DFT results

Nb2Br5Cl3 (Cm) by PBE+D3(BJ) => formation energy -1.2 eV per atom
NaLi3C2O6 (C2/m) by PBE (remark: doubtful: it includes the strain energy of another functional's geometry) => formation energy -1.8 eV per atom
NaLiTaNbO6 (R3) by PW91 (remark: doubtful: it includes the strain energy of another functional's geometry) => formation energy -2.6 eV per atom
In5Al3P2Sb6 (Pm) by r2SCAN (remark: doubtful: it includes the strain energy of another functional's geometry) => formation energy -0.3 eV per atom
Al4PSbAs2 (Cm) by LDA (remark: doubtful: it includes the strain energy of another functional's geometry) => formation energy -0.4 eV per atom
TaMoSe4 (Pmmn), two-dimensional structure, 1L by PET-OMAD-S (machine-learned potential) (remark: doubtful: it includes the strain energy of another functional's geometry) => formation energy -0.8 eV per atom
vacancy-ordered double perovskite Rb2TeBr6 (Fm-3m) by PBEsol => formation energy -1.3 eV per atom
Pt2Ni2SiGe3 (I4mm) by PBE (remark: doubtful: it includes the strain energy of another functional's geometry) => formation energy -0.3 eV per atom
monoclinic AlGaO3 (C2/m) by PBEsol => formation energy -2.6 eV per atom
TiVGe4 (F222) by PBEsol => formation energy -0.4 eV per atom
Na2CdSnS4 (I-42m) by PET-OMat-S (machine-learned potential) => formation energy -0.7 eV per atom
Cr3MoFeCoB4 (Pm) by SevenNet-l3i5 (machine-learned potential) => formation energy -0.4 eV per atom
PbSn (Pmma) by PBEsol => formation energy 0.2 eV per atom
Sn5SiGe6 (P31m) by r2SCAN => formation energy 0.1 eV per atom
NbWS4 (Cm), two-dimensional structure, 1L by r2SCAN+rVV10+SOC (remark: doubtful: it includes the strain energy of another functional's geometry) => formation energy -1.0 eV per atom
LaCuOSe (P4/nmm) by PBEsol => formation energy -2.1 eV per atom
TaTiV2Si8 (C222) by PBE => formation energy -0.5 eV per atom
NiS2O8 (R3) by r2SCAN (remark: doubtful: it includes the strain energy of another functional's geometry) => formation energy -1.1 eV per atom
WRuO4 (P-421m) by PBEsol => formation energy -1.7 eV per atom
Hf2TiGeO8 (P1) by LDA (remark: doubtful: it includes the strain energy of another functional's geometry) => formation energy -3.3 eV per atom
KAlTe2 (I4/mcm) by PET-OMAD-S (machine-learned potential) => formation energy -0.8 eV per atom
TaSnS4 (P2/m) by LDA (remark: doubtful: it includes the strain energy of another functional's geometry) => formation energy -0.8 eV per atom
GaAl5As6 (C2/m) by r2SCAN (remark: doubtful: it includes the strain energy of another functional's geometry) => formation energy -0.3 eV per atom
Pb2Ge2Se2STe3 (Cm) by optB88-vdW (remark: doubtful: it includes the strain energy of another functional's geometry) => formation energy -0.1 eV per atom